F adatom defect on a suspended 1T-PtSe2 monolayer
functional: r2SCAN+rVV10
remark: not checked against measurements
binding energy of the free neutral atom to the sheet (positive if bound): 2.09 eV

reaction Ta(N(CH3)2)(NH3)* → Ta(N(CH3)2)* + NH3* on N-terminated ε-TaN(10-11)
functional: harmonic transition-state theory on r2SCAN+rVV10//rev-vdW-DF2
remark: the same calculation in rev-vdW-DF2 missed its lab check on barriers
log10 of the forward rate constant in s⁻¹ (200 °C): 4.2
log10 of the forward rate constant in s⁻¹ (300 °C): 5.6
log10 of the forward rate constant in s⁻¹ (400 °C): 6.7
log10 of the backward rate constant in s⁻¹ (300 °C, per site at unit coverages): 2.6

single Y adatom on freestanding monolayer graphene with a divacancy edged by 4 alternating N and O dopants, where it lands
functional: r2SCAN+rVV10
remark: this method missed its lab check
distance from the sheet's mid-plane: 0.73 Å

perovskite LaAlO3, (001) film at +3% biaxial strain, space group Imma, pseudocubic axes a ≤ b, single domain at 0 K and fixed strain
functional: DFT (PBEsol)
remark: not checked against measurements
lowest principal static permittivity: 24.3
middle principal static permittivity: 30.5
highest principal static permittivity: 44.5